Computed values

NiSi2 (Fm-3m) was studied in optB86b-vdW on r²SCAN geometries, where its ΔHf equals -0.3 eV/atom. Experimentally, it has a formation enthalpy of -87 kJ/mol.